Calculated properties

r2SCAN+U predicts that MoW2YO8 (#13) has an absolute local spin moment on W including SOC of 0.40 μB and an absolute local spin moment on Mo including SOC of 1.70 μB. r2SCAN+U gives Cs2CaPuBr6 (Fm-3m) an absolute local spin moment on Pu including SOC of 5.40 μB and a net spin moment μS from a spin-orbit calculation of 5.87 μB per formula unit. r2SCAN+rVV10 predicts that UTl2KBr8 (#10) has an absolute local spin moment on U including SOC of 1.11 μB. r²SCAN gives PuZn2HgO6 (#1) an absolute local spin moment on Pu including SOC of 1.68 μB and a net spin moment μS from a spin-orbit calculation of 1.88 μB per formula unit. r²SCAN gives Hf2Fe5AlB2 (P4/mbm) an absolute local spin moment on Hf including SOC of 0.22 μB and a net spin moment μS from a spin-orbit calculation of 4.89 μB per formula unit. r2SCAN+rVV10 predicts that SnIrSr5N2 (#123) has an absolute local spin moment on Ir including SOC of 0.65 μB and an absolute local spin moment on N including SOC of 0.27 μB. r²SCAN gives PuLi4O4 (#12) an absolute local spin moment on Pu including SOC of 3.27 μB. r²SCAN predicts that Gd3Al4CmO12 (#6) has an absolute local spin moment on Gd including SOC of 6.83 μB, a magnitude of the Cm spin magnetic moment with spin-orbit coupling of 6.22 μB and a net spin moment μS from a spin-orbit calculation of 0.14 μB per formula unit.